DFT results

* MoO2Cl2, F substituting for O (site 2 of 2) in a sheet, 1 in 8: N12 conduction band minimum below the vacuum level 5.83 eV
* ScZrIrAg [F-43m, cubic]: r2SCAN unit cell dimension a 6.657 angstrom
* Ti3AuN [Cmcm, orthorhombic], carbon replacing nitrogen (C_N), 1 in 6: HSE06 N(E) within ~0.4 eV of E_F 0.509 states/eV per atom
* Bi2InS4Cl(010) slab [C2/m, monoclinic], 7.8 Å film: PBEsol E_vac − E_VBM 6.24 eV
* Pt3In [P6_3/mmc, hexagonal], neutral platinum-site vacancy (V_Pt), 24-atom cell, In-rich: PET-OMat-S (machine-learned potential) ΔE_f 0.38 eV
* GaAl3P2Sb2 [Amm2, orthorhombic], lead replacing gallium (Pb_Ga), 1 in 4: HSE06 calculated occupied-unoccupied gap 0.000 eV
* Zr3Nb2N5(110) slab [C2/m, monoclinic], 12.0 Å film: r2SCAN+SOC N(E) within ~0.2 eV of E_F 0.325 states/eV per atom
* IrCo7Ni2(100) slab [C2/m, monoclinic], 12.5 Å film: HISS (remark: doubtful) work function Φ 4.19 eV
* ZrCoPt2 [P4/mmm, tetragonal], neutral zirconium-site vacancy (V_Zr), 32-atom cell, from the pure elements: r2SCAN+rVV10 ΔE_f 3.93 eV
* Sr2FeO3 [Immm, orthorhombic]: HSE06 calculated band gap 1.73 eV
* Ir2PdSi2(100) slab [P4/mbm, tetragonal], 17.5 Å film: r2SCAN+SOC N(E) within ~0.2 eV of E_F 0.396 states/eV per atom
* ZnO [Pbca], (010) surface, 9.6 Å film: HSE06 E_vac − E_VBM 6.85 eV [expt.: ZnO (P63mc): ionisation energy = 8 eV (approximate)]
* Zr3Mn8Ga [P3m1, trigonal], neutral zirconium-site vacancy (V_Zr) (next to 1 Ga, 12 Mn and 3 Zr), 36-atom cell: HISS (remark: doubtful) total spin magnetic moment of the cell 73.22 μB
* MoNbAs3 [C2/m, monoclinic], germanium replacing arsenic (Ge_As) (next to 3 Mo and 1 Nb), 1 in 18: r2SCAN+SOC N(E) within ~0.4 eV of E_F 0.444 states/eV per atom
* WRh3 [P6_3/mmc, hexagonal], gallium replacing tungsten (Ga_W), 25% Ga: r2SCAN+SOC N(E) within ~0.4 eV of E_F 0.746 states/eV per atom
* BaCaMnTe3 [Cmcm, orthorhombic]: LDA (remark: not the ground state) calculated maximum gap around the Fermi energy 0.723 eV, calculated occupied-unoccupied gap 0.723 eV